Relaxed structures from a DFT study of these cases:
- a Se vacancy with added F near the interface of h-BN on monolayer WSe2
- a Se vacancy near the interface of h-BN on monolayer WSe2

They can include metastable forms and reference structures, such as a clean host or a free molecule. Learned potentials proposed many of the starting structures, and made any amorphous part.

A periodic cell (B84N84Se31W16, charge -1, net moment 1 μB), relaxed in r2SCAN+rVV10:
215
Lattice="13.1978 0 0 0 11.4296 0 0 0 16.7688" pbc="T T T"
Se 4.206 0.559 1.423
Se 2.525 3.429 1.543
Se 5.848 9.108 1.543
Se 0.91 0.538 1.59
Se 7.479 0.537 1.566
Se 10.788 0.549 1.61
Se 5.803 3.403 1.567
Se 9.119 3.408 1.598
Se 12.418 3.425 1.594
Se 0.887 6.292 1.606
Se 4.176 6.27 1.583
Se 7.477 6.262 1.6
Se 10.777 6.276 1.614
Se 9.136 9.126 1.61
Se 12.438 9.134 1.62
Se 2.532 9.179 1.593
W 4.101 2.366 3.157
W 7.446 2.439 3.232
W 0.899 2.468 3.229
W 2.538 5.307 3.25
W 5.811 5.305 3.244
W 4.194 8.195 3.228
W 5.741 11.015 3.151
W 2.677 11.142 3.208
W 10.775 2.461 3.264
W 9.12 5.311 3.268
W 12.438 5.325 3.268
W 0.901 8.199 3.271
W 7.468 8.177 3.258
W 10.784 8.179 3.28
W 9.119 11.031 3.261
W 12.452 11.039 3.273
Se 7.359 0.53 4.871
Se 0.993 0.576 4.897
Se 10.778 0.559 4.93
Se 2.56 3.342 4.899
Se 5.737 3.322 4.86
Se 9.092 3.39 4.913
Se 12.445 3.407 4.913
Se 0.908 6.275 4.927
Se 4.179 6.283 4.903
Se 7.451 6.259 4.921
Se 10.777 6.263 4.933
Se 9.113 9.133 4.93
Se 12.449 9.139 4.939
Se 2.604 9.236 4.889
Se 5.785 9.192 4.897
B 2.727 0.372 8.3
N 4.141 0.644 8.282
B 0.371 1.188 8.338
B 6.969 1.188 8.318
N 1.785 1.461 8.323
N 8.384 1.461 8.341
B 4.613 2.004 8.298
N 6.027 2.276 8.317
B 2.256 2.821 8.322
B 8.855 2.821 8.345
N 3.671 3.093 8.318
B 6.497 3.637 8.327
N 1.312 3.91 8.347
N 7.911 3.91 8.349
B 4.141 4.454 8.324
N 5.555 4.727 8.33
N 3.197 5.542 8.343
B 3.67 6.903 8.338
N 5.084 7.176 8.343
N 2.727 7.991 8.345
B 5.555 8.536 8.33
N 6.97 8.808 8.344
B 3.198 9.352 8.319
N 4.611 9.624 8.317
B 0.842 10.169 8.337
B 7.44 10.169 8.333
N 2.255 10.442 8.32
B 5.083 10.985 8.299
N 6.497 11.256 8.32
N 13.096 11.257 8.346
B 9.326 0.372 8.361
N 10.74 0.644 8.396
B 11.212 2.004 8.371
N 12.626 2.276 8.36
N 10.27 3.093 8.36
B 13.096 3.637 8.351
B 10.74 4.454 8.357
N 12.154 4.727 8.361
B 1.784 5.271 8.359
B 8.382 5.27 8.367
N 9.796 5.542 8.367
B 6.027 6.087 8.353
B 12.626 6.087 8.375
N 0.842 6.359 8.397
N 7.44 6.359 8.391
B 10.269 6.903 8.366
N 11.683 7.176 8.371
B 1.313 7.719 8.366
B 7.912 7.719 8.368
N 9.326 7.991 8.37
B 12.154 8.536 8.363
N 0.371 8.808 8.361
B 9.797 9.352 8.359
N 11.211 9.625 8.366
N 8.855 10.442 8.352
B 11.682 10.986 8.368
N 2.724 0.377 11.593
N 9.323 0.377 11.621
B 4.138 0.649 11.59
B 10.737 0.649 11.625
N 0.368 1.193 11.614
N 6.966 1.193 11.601
B 1.782 1.466 11.602
B 8.38 1.466 11.614
N 4.61 2.01 11.589
N 11.209 2.01 11.627
B 6.024 2.282 11.598
B 12.623 2.282 11.622
N 2.253 2.826 11.603
N 8.852 2.826 11.62
B 3.667 3.098 11.597
B 10.266 3.098 11.627
N 6.495 3.643 11.606
N 13.094 3.643 11.623
B 1.31 3.915 11.615
B 7.909 3.915 11.617
N 4.138 4.459 11.604
N 10.737 4.459 11.632
B 5.553 4.731 11.607
B 12.151 4.731 11.63
N 1.782 5.275 11.618
N 8.381 5.275 11.625
B 3.196 5.548 11.611
B 9.794 5.548 11.631
N 6.024 6.092 11.613
N 12.623 6.092 11.632
B 0.839 6.364 11.624
B 7.438 6.364 11.62
N 3.667 6.908 11.611
N 10.266 6.908 11.634
B 5.081 7.18 11.609
B 11.68 7.18 11.634
N 1.31 7.725 11.621
N 7.909 7.725 11.622
B 2.724 7.997 11.612
B 9.323 7.997 11.629
N 5.553 8.541 11.605
N 12.151 8.541 11.632
B 0.368 8.813 11.623
B 6.966 8.813 11.612
N 3.196 9.357 11.602
N 9.795 9.357 11.629
B 4.61 9.63 11.598
B 11.209 9.63 11.63
N 0.839 10.174 11.615
N 7.438 10.174 11.61
B 2.253 10.446 11.602
B 8.852 10.446 11.62
N 5.081 10.99 11.59
N 11.68 10.99 11.627
B 6.495 11.262 11.599
B 13.094 11.262 11.619
B 2.728 0.376 14.85
N 4.141 0.648 14.802
B 4.613 2.007 14.842
B 5.083 10.989 14.844
B 9.326 0.376 14.888
N 10.74 0.648 14.87
B 0.371 1.192 14.891
B 6.969 1.192 14.875
N 1.785 1.464 14.869
N 8.384 1.465 14.885
B 11.212 2.008 14.891
N 6.027 2.28 14.86
N 12.626 2.28 14.893
B 2.256 2.825 14.876
B 8.854 2.825 14.899
N 3.671 3.097 14.863
N 10.27 3.097 14.901
B 6.497 3.641 14.885
B 13.097 3.641 14.9
N 1.312 3.913 14.884
N 7.911 3.913 14.893
B 4.141 4.457 14.883
B 10.74 4.457 14.913
N 5.555 4.73 14.883
N 12.154 4.73 14.908
B 1.784 5.274 14.88
B 8.382 5.274 14.892
N 3.198 5.545 14.884
N 9.796 5.545 14.909
B 6.027 6.091 14.879
B 12.626 6.091 14.898
N 0.842 6.363 14.867
N 7.441 6.363 14.862
B 3.67 6.906 14.888
B 10.269 6.906 14.913
N 5.084 7.18 14.882
N 11.683 7.18 14.911
B 1.313 7.723 14.886
B 7.912 7.723 14.883
N 2.727 7.995 14.883
N 9.326 7.994 14.901
B 5.555 8.54 14.88
B 12.155 8.54 14.913
N 0.371 8.812 14.901
N 6.97 8.812 14.879
B 3.198 9.356 14.88
B 9.797 9.356 14.909
N 4.612 9.629 14.865
N 11.211 9.628 14.909
B 0.842 10.173 14.897
B 7.44 10.172 14.887
N 2.256 10.445 14.876
N 8.854 10.445 14.898
B 11.682 10.989 14.895
N 6.497 11.26 14.866
N 13.096 11.26 14.895

A periodic cell (B84N84Se31W16, charge -1, net moment 1 μB), relaxed in r2SCAN+rVV10:
215
Lattice="13.1978 0 0 0 11.4296 0 0 0 16.7688" pbc="T T T"
Se 4.264 0.734 1.426
Se 2.582 3.598 1.541
Se 5.91 9.28 1.549
Se 0.974 0.701 1.598
Se 7.531 0.699 1.579
Se 10.848 0.718 1.616
Se 5.874 3.574 1.564
Se 9.182 3.574 1.604
Se 12.482 3.588 1.6
Se 4.237 6.434 1.583
Se 7.54 6.434 1.604
Se 10.838 6.441 1.619
Se 0.945 6.461 1.609
Se 2.593 9.34 1.593
Se 9.198 9.293 1.617
Se 12.497 9.302 1.625
W 4.173 2.549 3.152
W 0.965 2.632 3.233
W 7.506 2.607 3.237
W 5.874 5.472 3.246
W 4.256 8.357 3.229
W 5.78 11.176 3.163
W 2.751 11.288 3.212
W 10.837 2.627 3.27
W 2.598 5.474 3.25
W 9.181 5.478 3.273
W 12.5 5.491 3.272
W 7.529 8.346 3.264
W 10.845 8.344 3.286
W 0.963 8.367 3.275
W 9.18 11.197 3.268
W 12.511 11.206 3.278
Se 1.06 0.735 4.896
Se 7.412 0.694 4.874
Se 10.839 0.727 4.937
Se 2.627 3.511 4.899
Se 5.801 3.492 4.865
Se 9.154 3.557 4.919
Se 12.511 3.571 4.918
Se 0.97 6.443 4.93
Se 4.239 6.446 4.904
Se 7.512 6.428 4.925
Se 10.838 6.427 4.939
Se 9.175 9.299 4.936
Se 12.511 9.306 4.945
Se 2.669 9.391 4.897
Se 5.841 9.354 4.906
B 2.711 0.331 8.311
N 4.125 0.602 8.287
B 0.355 1.147 8.343
B 6.954 1.146 8.319
N 1.769 1.42 8.335
N 8.368 1.419 8.349
B 4.597 1.963 8.3
N 6.011 2.234 8.315
B 2.24 2.78 8.329
B 8.839 2.78 8.349
N 3.655 3.051 8.322
B 6.481 3.596 8.33
B 4.125 4.412 8.328
N 5.539 4.685 8.339
N 3.182 5.5 8.342
B 3.654 6.861 8.341
N 2.711 7.949 8.345
B 5.539 8.494 8.336
N 6.954 8.766 8.348
B 3.182 9.311 8.325
N 4.596 9.582 8.322
B 0.826 10.127 8.343
B 7.424 10.127 8.338
N 2.239 10.4 8.33
B 5.067 10.943 8.301
N 6.482 11.215 8.319
N 13.08 11.215 8.348
B 9.31 0.331 8.37
N 10.724 0.602 8.401
B 11.196 1.962 8.372
N 12.609 2.235 8.36
N 10.254 3.051 8.363
B 13.08 3.596 8.355
N 1.296 3.868 8.35
N 7.895 3.868 8.351
B 10.724 4.412 8.361
N 12.138 4.685 8.371
B 1.768 5.229 8.36
B 8.366 5.229 8.368
N 9.781 5.5 8.365
B 6.011 6.045 8.361
B 12.61 6.046 8.383
N 0.826 6.317 8.4
N 7.424 6.317 8.395
B 10.253 6.861 8.368
N 5.068 7.134 8.354
N 11.667 7.134 8.382
B 1.297 7.677 8.368
B 7.896 7.677 8.369
N 9.31 7.949 8.37
B 12.138 8.495 8.37
N 0.355 8.766 8.366
B 9.781 9.311 8.364
N 11.195 9.583 8.371
N 8.838 10.4 8.363
B 11.666 10.944 8.371
N 2.707 0.332 11.598
N 9.306 0.332 11.626
B 4.121 0.604 11.595
B 10.72 0.604 11.63
N 0.35 1.148 11.619
N 6.949 1.148 11.605
B 1.764 1.42 11.607
B 8.363 1.42 11.618
N 4.592 1.965 11.593
N 11.191 1.965 11.631
B 6.006 2.237 11.601
B 12.605 2.237 11.626
N 2.236 2.781 11.607
N 8.835 2.781 11.624
B 3.65 3.053 11.601
B 10.248 3.053 11.631
N 6.478 3.597 11.609
N 13.077 3.597 11.627
B 1.293 3.87 11.619
B 7.892 3.87 11.62
N 4.121 4.414 11.607
N 10.72 4.414 11.635
B 5.535 4.686 11.61
B 12.134 4.686 11.634
N 1.764 5.23 11.621
N 8.363 5.23 11.628
B 3.178 5.502 11.614
B 9.777 5.502 11.635
N 6.006 6.047 11.616
N 12.605 6.047 11.636
B 0.822 6.319 11.628
B 7.42 6.319 11.623
N 3.65 6.863 11.615
N 10.248 6.863 11.639
B 5.064 7.135 11.613
B 11.663 7.135 11.638
N 1.293 7.68 11.626
N 7.892 7.68 11.626
B 2.707 7.952 11.616
B 9.306 7.952 11.633
N 5.535 8.496 11.61
N 12.134 8.496 11.637
B 0.35 8.768 11.628
B 6.949 8.768 11.616
N 3.178 9.312 11.607
N 9.777 9.312 11.633
B 4.592 9.584 11.602
B 11.191 9.584 11.635
N 0.822 10.129 11.62
N 7.42 10.129 11.614
B 2.236 10.401 11.607
B 8.834 10.401 11.624
N 5.064 10.945 11.595
N 11.663 10.945 11.632
B 6.478 11.217 11.603
B 13.077 11.217 11.623
B 2.709 0.328 14.85
N 4.122 0.6 14.806
B 4.594 1.959 14.847
B 9.307 0.328 14.889
N 10.721 0.6 14.876
B 0.353 1.144 14.899
B 6.951 1.144 14.881
N 1.767 1.417 14.868
N 8.365 1.417 14.883
B 11.193 1.96 14.899
N 6.008 2.232 14.868
N 12.607 2.232 14.903
B 2.237 2.777 14.877
B 8.836 2.777 14.901
N 3.652 3.049 14.866
N 10.251 3.049 14.907
B 6.479 3.593 14.887
B 13.078 3.593 14.903
N 1.294 3.866 14.887
N 7.893 3.866 14.896
B 4.123 4.41 14.884
B 10.721 4.41 14.917
N 5.536 4.683 14.878
N 12.135 4.683 14.906
B 1.765 5.226 14.886
B 8.364 5.226 14.898
N 3.179 5.498 14.891
N 9.778 5.498 14.918
B 6.008 6.043 14.877
B 12.607 6.043 14.898
N 0.823 6.315 14.872
N 7.422 6.314 14.866
B 3.652 6.859 14.893
B 10.25 6.859 14.919
N 5.066 7.132 14.88
N 11.665 7.132 14.91
B 1.295 7.675 14.893
B 7.893 7.675 14.89
N 2.709 7.947 14.892
N 9.307 7.947 14.911
B 5.537 8.492 14.883
B 12.136 8.492 14.916
N 0.353 8.764 14.907
N 6.952 8.764 14.884
B 3.18 9.308 14.884
B 9.778 9.308 14.914
N 4.593 9.581 14.87
N 11.192 9.581 14.915
B 0.824 10.125 14.903
B 7.422 10.125 14.893
N 2.237 10.398 14.875
N 8.836 10.398 14.898
B 5.064 10.941 14.851
B 11.664 10.941 14.903
N 6.479 11.213 14.875
N 13.078 11.213 14.906

A periodic cell (B84N84Se31W16), relaxed in r2SCAN+rVV10:
215
Lattice="13.1978 0 0 0 11.4296 0 0 0 16.7688" pbc="T T T"
Se 4.167 0.62 1.415
Se 0.882 0.597 1.573
Se 7.447 0.597 1.571
Se 10.764 0.611 1.607
Se 2.544 3.472 1.564
Se 5.786 3.473 1.565
Se 9.114 3.478 1.593
Se 12.417 3.481 1.594
Se 0.876 6.342 1.602
Se 4.165 6.34 1.585
Se 7.458 6.342 1.602
Se 10.764 6.337 1.611
Se 2.508 9.223 1.571
Se 5.826 9.221 1.571
Se 9.115 9.193 1.611
Se 12.416 9.19 1.611
W 4.165 2.398 3.173
W 0.898 2.51 3.228
W 7.435 2.509 3.228
W 4.167 8.273 3.229
W 2.63 11.165 3.179
W 5.704 11.163 3.179
W 10.767 2.522 3.261
W 2.534 5.373 3.252
W 5.8 5.376 3.252
W 9.104 5.381 3.266
W 12.428 5.383 3.265
W 10.765 8.242 3.278
W 0.882 8.255 3.265
W 7.453 8.256 3.265
W 9.097 11.096 3.267
W 12.433 11.095 3.267
Se 0.973 0.619 4.886
Se 7.355 0.621 4.888
Se 10.765 0.622 4.928
Se 2.575 3.392 4.881
Se 5.756 3.397 4.878
Se 9.087 3.459 4.91
Se 12.443 3.462 4.911
Se 0.894 6.333 4.926
Se 7.439 6.334 4.924
Se 10.765 6.324 4.931
Se 4.165 6.358 4.909
Se 9.1 9.198 4.938
Se 12.43 9.197 4.937
Se 2.571 9.288 4.887
Se 5.763 9.287 4.888
B 2.731 0.356 8.299
N 4.145 0.628 8.279
B 0.374 1.172 8.334
B 6.973 1.172 8.321
N 1.788 1.445 8.316
N 8.388 1.445 8.341
B 4.617 1.988 8.297
N 6.031 2.26 8.314
B 2.26 2.805 8.318
B 8.858 2.805 8.347
N 3.674 3.077 8.311
B 6.502 3.621 8.33
B 13.1 3.621 8.346
N 1.316 3.894 8.336
N 7.915 3.894 8.348
B 4.145 4.438 8.323
N 5.559 4.711 8.328
N 3.201 5.526 8.335
B 3.673 6.887 8.337
N 5.088 7.16 8.341
N 2.731 7.975 8.337
B 5.559 8.52 8.331
N 6.973 8.791 8.336
B 3.201 9.336 8.32
N 4.615 9.608 8.315
B 0.845 10.153 8.334
B 7.444 10.153 8.333
N 2.259 10.425 8.315
B 5.087 10.969 8.299
N 6.501 11.24 8.315
N 13.1 11.241 8.337
B 9.33 0.356 8.363
N 10.744 0.628 8.391
B 11.215 1.988 8.367
N 12.629 2.26 8.35
N 10.273 3.077 8.354
B 10.744 4.438 8.355
N 12.158 4.711 8.355
B 1.787 5.255 8.354
B 8.386 5.254 8.368
N 9.8 5.526 8.361
B 6.031 6.071 8.354
B 12.63 6.071 8.372
N 0.845 6.343 8.388
N 7.444 6.343 8.387
B 10.272 6.887 8.364
N 11.687 7.16 8.367
B 1.317 7.702 8.361
B 7.916 7.702 8.365
N 9.33 7.975 8.364
B 12.158 8.52 8.361
N 0.375 8.792 8.353
B 9.801 9.336 8.36
N 11.214 9.609 8.362
N 8.858 10.425 8.351
B 11.686 10.969 8.366
N 2.728 0.359 11.592
N 9.327 0.359 11.622
B 4.142 0.631 11.591
B 10.741 0.631 11.625
N 0.371 1.176 11.612
N 6.97 1.176 11.604
B 1.785 1.448 11.601
B 8.384 1.448 11.616
N 4.614 1.992 11.59
N 11.212 1.992 11.626
B 6.027 2.264 11.599
B 12.626 2.264 11.62
N 2.257 2.808 11.602
N 8.856 2.808 11.622
B 3.671 3.08 11.597
B 10.27 3.08 11.627
N 6.499 3.625 11.608
N 13.098 3.625 11.622
B 1.314 3.897 11.614
B 7.913 3.897 11.619
N 4.142 4.441 11.604
N 10.741 4.441 11.632
B 5.556 4.713 11.608
B 12.155 4.713 11.629
N 1.785 5.257 11.617
N 8.384 5.257 11.626
B 3.199 5.53 11.611
B 9.798 5.53 11.631
N 6.027 6.074 11.614
N 12.626 6.074 11.631
B 0.843 6.346 11.623
B 7.442 6.346 11.621
N 3.671 6.89 11.611
N 10.27 6.89 11.634
B 5.085 7.162 11.61
B 11.684 7.162 11.633
N 1.314 7.707 11.62
N 7.913 7.707 11.623
B 2.728 7.979 11.611
B 9.327 7.979 11.629
N 5.556 8.523 11.607
N 12.155 8.523 11.63
B 0.371 8.795 11.621
B 6.97 8.795 11.614
N 3.199 9.34 11.602
N 9.798 9.34 11.629
B 4.614 9.612 11.599
B 11.212 9.612 11.629
N 0.843 10.156 11.613
N 7.442 10.156 11.612
B 2.257 10.428 11.601
B 8.856 10.428 11.621
N 5.085 10.972 11.591
N 11.684 10.972 11.625
B 6.499 11.244 11.601
B 13.098 11.245 11.617
B 2.731 0.356 14.847
N 4.145 0.627 14.808
B 4.616 1.987 14.845
B 5.087 10.969 14.847
B 9.33 0.356 14.89
N 10.743 0.627 14.874
B 0.374 1.171 14.889
B 6.973 1.171 14.879
N 1.789 1.444 14.871
N 8.387 1.444 14.894
B 11.215 1.987 14.893
N 6.03 2.259 14.869
N 12.629 2.259 14.899
B 2.26 2.805 14.877
B 8.858 2.805 14.901
N 3.674 3.076 14.87
N 10.273 3.076 14.908
B 6.501 3.621 14.886
B 13.1 3.621 14.901
N 1.316 3.893 14.891
N 7.915 3.893 14.898
B 4.145 4.437 14.885
B 10.744 4.437 14.915
N 5.559 4.71 14.887
N 12.158 4.71 14.911
B 1.787 5.254 14.883
B 8.386 5.254 14.894
N 3.202 5.525 14.892
N 9.8 5.525 14.915
B 6.031 6.071 14.881
B 12.63 6.07 14.897
N 0.845 6.342 14.871
N 7.444 6.342 14.87
B 3.674 6.886 14.89
B 10.273 6.886 14.914
N 5.088 7.159 14.889
N 11.687 7.159 14.912
B 1.317 7.702 14.886
B 7.916 7.702 14.89
N 2.731 7.974 14.888
N 9.33 7.974 14.909
B 5.559 8.52 14.884
B 12.158 8.52 14.91
N 0.375 8.791 14.903
N 6.973 8.791 14.892
B 3.202 9.336 14.877
B 9.801 9.335 14.909
N 4.615 9.608 14.87
N 11.214 9.608 14.91
B 0.846 10.152 14.894
B 7.444 10.152 14.893
N 2.26 10.425 14.875
N 8.858 10.425 14.904
B 11.686 10.969 14.893
N 6.501 11.24 14.876
N 13.1 11.24 14.896

A periodic cell (B84N84Se31W16), relaxed in r2SCAN+rVV10:
215
Lattice="13.1978 0 0 0 11.4296 0 0 0 16.7688" pbc="T T T"
Se 4.155 0.571 1.419
Se 0.872 0.549 1.577
Se 7.436 0.549 1.575
Se 10.753 0.563 1.612
Se 2.533 3.423 1.569
Se 5.775 3.426 1.569
Se 9.103 3.43 1.598
Se 12.405 3.433 1.598
Se 0.865 6.294 1.606
Se 4.155 6.293 1.589
Se 7.447 6.293 1.606
Se 10.753 6.29 1.615
Se 9.103 9.145 1.615
Se 12.405 9.142 1.615
Se 2.496 9.176 1.575
Se 5.814 9.173 1.575
W 4.155 2.35 3.177
W 0.887 2.462 3.233
W 7.423 2.462 3.232
W 4.156 8.226 3.233
W 2.619 11.117 3.183
W 5.693 11.115 3.183
W 10.755 2.474 3.265
W 2.523 5.325 3.257
W 5.788 5.328 3.256
W 9.094 5.333 3.27
W 12.417 5.335 3.27
W 0.871 8.207 3.269
W 7.442 8.207 3.269
W 10.754 8.194 3.282
W 9.086 11.049 3.271
W 12.422 11.047 3.271
Se 0.963 0.572 4.891
Se 7.344 0.574 4.892
Se 10.754 0.573 4.932
Se 2.564 3.344 4.885
Se 5.745 3.349 4.882
Se 9.076 3.411 4.914
Se 12.431 3.415 4.915
Se 0.883 6.285 4.93
Se 4.155 6.31 4.913
Se 7.428 6.285 4.928
Se 10.754 6.277 4.935
Se 12.419 9.148 4.941
Se 2.56 9.241 4.891
Se 5.752 9.239 4.891
Se 9.089 9.151 4.942
B 2.733 0.37 8.302
N 4.147 0.642 8.283
B 0.377 1.186 8.339
B 6.976 1.185 8.326
N 1.791 1.459 8.318
N 8.39 1.459 8.345
B 4.62 2.002 8.302
N 6.034 2.274 8.32
B 2.262 2.819 8.322
N 3.677 3.091 8.315
B 6.504 3.635 8.335
B 13.103 3.635 8.35
N 1.319 3.908 8.34
B 4.147 4.452 8.327
N 5.562 4.724 8.331
N 3.204 5.54 8.341
B 3.676 6.901 8.342
N 5.091 7.173 8.344
N 2.733 7.989 8.342
B 5.561 8.534 8.335
N 6.976 8.805 8.341
B 3.204 9.35 8.324
N 4.618 9.622 8.319
B 0.848 10.166 8.338
B 7.447 10.166 8.337
N 2.262 10.439 8.318
B 5.09 10.982 8.304
N 6.504 11.254 8.321
N 13.102 11.255 8.342
B 9.333 0.37 8.366
N 10.746 0.642 8.395
B 11.218 2.002 8.372
N 12.632 2.274 8.356
B 8.861 2.819 8.351
N 10.276 3.091 8.359
N 7.918 3.908 8.353
B 10.746 4.452 8.359
N 12.16 4.725 8.358
B 1.79 5.268 8.359
B 8.389 5.268 8.373
N 9.803 5.54 8.367
B 6.034 6.085 8.357
B 12.632 6.085 8.375
N 0.848 6.357 8.392
N 7.447 6.357 8.392
B 10.275 6.901 8.369
N 11.69 7.174 8.37
B 1.32 7.717 8.366
B 7.918 7.716 8.37
N 9.333 7.989 8.37
B 12.161 8.534 8.365
N 0.377 8.806 8.357
B 9.803 9.35 8.364
N 11.217 9.623 8.366
N 8.861 10.439 8.354
B 11.688 10.983 8.37
N 2.731 0.374 11.597
N 9.33 0.374 11.627
B 4.145 0.646 11.595
B 10.744 0.646 11.629
N 0.374 1.191 11.616
N 6.973 1.19 11.608
B 1.788 1.463 11.605
B 8.387 1.463 11.62
N 4.617 2.007 11.595
N 11.216 2.007 11.63
B 6.031 2.279 11.604
B 12.63 2.279 11.624
N 2.26 2.823 11.606
N 8.859 2.823 11.626
B 3.674 3.096 11.602
B 10.273 3.096 11.632
N 6.502 3.64 11.613
N 13.101 3.64 11.626
B 1.317 3.912 11.618
B 7.916 3.912 11.623
N 4.145 4.456 11.609
N 10.744 4.456 11.636
B 5.559 4.728 11.613
B 12.158 4.728 11.633
N 1.788 5.273 11.621
N 8.387 5.273 11.63
B 3.203 5.545 11.615
B 9.801 5.545 11.636
N 6.03 6.089 11.619
N 12.629 6.089 11.635
B 0.846 6.361 11.627
B 7.445 6.361 11.626
N 3.674 6.905 11.615
N 10.273 6.905 11.639
B 5.088 7.178 11.615
B 11.687 7.178 11.637
N 1.317 7.722 11.624
N 7.916 7.722 11.628
B 2.731 7.994 11.615
B 9.33 7.994 11.634
N 5.559 8.538 11.611
N 12.158 8.538 11.634
B 0.374 8.81 11.625
B 6.973 8.81 11.618
N 3.203 9.355 11.606
N 9.801 9.355 11.633
B 4.617 9.627 11.603
B 11.216 9.627 11.633
N 0.846 10.171 11.617
N 7.445 10.171 11.616
B 2.26 10.443 11.605
B 8.859 10.443 11.625
N 5.088 10.987 11.596
N 11.687 10.987 11.63
B 6.502 11.26 11.605
B 13.101 11.26 11.621
N 4.148 0.643 14.813
B 4.619 2.003 14.848
B 2.735 0.372 14.852
B 9.333 0.371 14.895
N 10.747 0.643 14.878
B 0.377 1.187 14.892
B 6.976 1.187 14.883
N 1.792 1.46 14.876
N 8.39 1.46 14.899
B 11.218 2.003 14.896
N 6.033 2.275 14.872
N 12.633 2.275 14.901
B 2.263 2.82 14.881
B 8.861 2.821 14.906
N 3.677 3.092 14.874
N 10.276 3.092 14.912
B 6.504 3.636 14.89
B 13.103 3.636 14.905
N 1.319 3.909 14.896
N 7.918 3.909 14.903
B 4.148 4.453 14.89
B 10.747 4.453 14.919
N 5.562 4.726 14.893
N 12.161 4.726 14.916
B 1.79 5.27 14.887
B 8.389 5.27 14.898
N 3.205 5.541 14.895
N 9.803 5.541 14.918
B 6.034 6.086 14.887
B 12.633 6.086 14.903
N 0.848 6.358 14.876
N 7.447 6.358 14.874
B 3.677 6.902 14.894
B 10.275 6.902 14.918
N 5.091 7.175 14.894
N 11.69 7.175 14.918
B 1.32 7.718 14.89
B 7.919 7.718 14.893
N 2.734 7.99 14.891
N 9.333 7.99 14.912
B 5.562 8.536 14.889
B 12.161 8.535 14.914
N 0.378 8.807 14.906
N 6.977 8.807 14.896
B 3.205 9.351 14.881
B 9.804 9.351 14.914
N 4.619 9.624 14.874
N 11.217 9.624 14.914
B 0.849 10.168 14.898
B 7.447 10.168 14.897
N 2.263 10.441 14.881
N 8.861 10.441 14.909
B 5.09 10.985 14.85
B 11.689 10.984 14.896
N 6.504 11.256 14.878
N 13.103 11.256 14.898
